Computed values

Formula & System & Functional & Remark & Segregation energy from a substitutional site in bulk Mo (negative if bound) (most stable site) [eV] \\
\hline
Ta at the Σ3 (111)[1-10] symmetric tilt grain boundary of bcc Mo & solute coverage of one atom per 0.69 nm² & DFT-r2SCAN & this method missed its lab check & 0.02 \\